Calculated properties

chalcopyrite silver gallium sulfide / r2SCAN / formation energy -0.64 eV/atom; vs lab value: formation enthalpy = -302.8 kJ/mol (298 K, EMF)
CaAu5 in P6/mmm / MACE-MPA-0 (machine-learned potential) / formation energy -0.40 eV/atom
Pb₃C₂Ge in P3m1, no. 156 / PBE / formation energy 1.14 eV/atom
indium gallium aluminum antimonide (InGaAlSb₃) in P3m1, no. 156 / PET-OMat-S (machine-learned potential) / formation energy -0.12 eV/atom
ordered In₀.₂₅Ga₀.₇₅Te in P3m1, no. 156 / PBEsol+D3(BJ) (remark: doubtful: it includes the strain energy of another functional's geometry) / formation energy -0.23 eV/atom
In3GaP4 in P-43m / PET-MAD-S 1.6 (machine-learned potential) / formation energy -0.39 eV/atom
magnesium yttrium lutetium oxide (MgYLuO₄) in I4mm, no. 107 / SevenNet-0 (machine-learned potential) / formation energy -3.09 eV/atom
Sn6SSe2Te3 in C2 / PET-OMAD-S (machine-learned potential) / formation energy -0.35 eV/atom
rutile-type silica / MACE-MPA-0 (machine-learned potential) / formation energy -2.78 eV/atom; vs lab value: formation enthalpy = -874.4 kJ/mol (stishovite, 298 K)
ordered Hf₀.₅Zr₀.₅GeO₄ in I-4, no. 82 / MACE-MPA-0 (machine-learned potential) / formation energy -2.73 eV/atom
In4Cr3FeO8 in R-3m / PBE+U / formation energy -1.75 eV/atom
sodium lanthanum silicide (NaLaSi₄) in Pmmm, no. 47 / PBEsol / formation energy -0.26 eV/atom
ordered ZnS₀.₂₅Se₀.₂₅Te₀.₅ in P3m1, no. 156 / MACE-MPA-0 (machine-learned potential) / formation energy -0.58 eV/atom
calcium scandium zirconium oxide (CaSc₂ZrO₆) in P4/mmm, no. 123 / SevenNet-0+D3(BJ) (machine-learned potential) / formation energy -2.92 eV/atom
Li₂PTaO₆ in R3, no. 146 / PBE / formation energy -2.32 eV/atom
intermetallic CrGa₄ in C2/m, no. 12 / LDA (remark: doubtful: it includes the strain energy of another functional's geometry) / formation energy 0.12 eV/atom